DFT results

Task: estimate the r2SCAN+rVV10 result for the etch step H2O2(g) → H2O (near the surface, with no covalent bond to it) + O (on a further C and a further H), with the surface's C-H parted (the first reaction of H2O2 near the C-C dimer bond of (*C)2(*CH)CH) on diamond(100)-(2×1), with one H on each dimer atom (1.01 nm² cell).
Answer: zero-point energy contribution to the activation energy from the adsorbed state -0.10 eV, zero-point vibrational energy correction to the TS energy, with separated reactants as the zero of energy -0.08 eV, ZPVE correction to the adsorption energy before reaction 0.02 eV and reaction ZPE change, ΔZPE_rxn (product minus separated reactants) 0.06 eV

Q: What does HISS give for an O vacancy with added NH near the interface of amorphous HfO2 on amorphous In2O3 (1.0 Å into the amorphous HfO2 from interface 1) (remark: one site in one model; the passivant doesn't stay bonded at the defect; the defect moves or rebonds away from this site; a nearby site is lower; a lower state of another sort isn't counted; includes a wider rearrangement of the stack; its depth differs with its charge; the same calculation in HSE06 missed its lab check)?
A: The defect level (+6/+5) above EV of a-In2O3 is 1.54 eV and the defect level (+5/0) above EV of a-In2O3 is 2.18 eV.

Q: What does DD-PBE0 give for interstitial Cl in amorphous InGaZnO4 (cooled at 3 K/ps) (remark: a learned potential made the glass; not checked against measurements; a lower hop is often missed; one hop doesn't show how mobile it is)?
A: The site-to-site standard deviation of the lowest single-hop migration barrier of Cl in charge state -1 is 0.50 eV.

Task: estimate the r2SCAN-D4/SMD//B3LYP-D4 result for the aqueous cleavage of the Si-O bond of Si(CH3)2-O in the ring Si(CH3)2O(SiH2O) (a cluster model of a low-k organosilicate) by HF with H3O⁺ (with 3 extra water molecules treated explicitly, 1 mol L⁻¹ preassembled etchant, via an associative pathway) (remark: this method missed its lab check; the change with temperature is unreliable).
Answer: log10 k (Eyring, per bond, k in s⁻¹, 80 °C, 1 M preassociated etchant) 5.8

Q: What does r²SCAN give for a Ga atom (with a share of the trapped electrons; neighbours O at 1.84, 1.94 and 1.95 Å; nearest metal Ga at 2.56 Å; 1.67 Å from the defect) at an O vacancy (charge 0; the missing O was bonded to 2 In and 2 Ga; nearest metals Ga at 1.5 Å, Ga at 1.7 Å, In at 2.5 Å, In at 2.7 Å and In at 3.6 Å) in amorphous ternary oxide containing indium and gallium in a mole ratio of 3 to 1 (remark: not checked against measurements; a learned potential made the glass; with the core hole its sign may differ)?
A: The initial-state Ga 1s core-level shift (CLS) from the mean Ga binding energy in the defect-free film is -0.04 eV and the Ga 1s binding energy shift in the initial-state approximation, relative to the same atom without the defect is 0.00 eV.

Q: What does LAK on r2SCAN geometries give for MgZnO2 (Pmc21) with Hf on 3.12% of the Mg sites (6.6×10²⁰ cm⁻³) (ordered alloy, periodic array of neutral dopants, at the undoped r2SCAN lattice, no spin-orbit coupling) (remark: the same calculation in HSE06 missed its lab check)?
A: The optical effective mass along a of the undoped host in the rigid-band approximation at the same electron concentration is 0.496 m0, the conductivity effective mass along b for the undoped host with rigid bands filled to the same electron concentration is 0.514 m0 and the c-axis optical effective mass of the undoped host at the same electron density in the rigid-band approximation is 0.505 m0.

Q: What does r2SCAN with semicore states give for an O atom (bonded to 2 In, 1 Ga and 1 Zn at 1.90 to 2.20 Å) in amorphous In-Ga-Zn oxide (In:Ga:Zn = 2:1:3) (defect-free, quenched sample 5) (remark: such values missed their lab check; a learned potential made the glass)?
A: The ¹⁷O C_Q is 2.76 MHz.

Q: What does GGA-PBEsol give for the band of the bend of CH bonded to two C and O (mixed with the umbrella of CH3 bonded to C; 6 modes per cell) at the reacting site after the step O-H* + Hf(OiPr)4 → O-Hf(OiPr)3* + iPrOH on α-cristobalite SiO2(101) with 4.9 single silanols per nm² (1.6 nm² cell) (remark: such values missed their lab check in r2SCAN+rVV10; another conformer than in r2SCAN+rVV10; the product may have lower forms)?
A: The intensity-weighted average harmonic wavenumber is 1301 cm-1.